Simulation summary

Q: What does G0W0 from HSE06 give for Ca2Ge in No. 62 (at the r²SCAN equilibrium geometry)?
A: The calculated energy gap is 1.00 eV.